Formula; Space group; Functional; Average interband ε₂ between 800 and 2500 nm
Sr₂In₁₇; R3̄m; r²SCAN; 86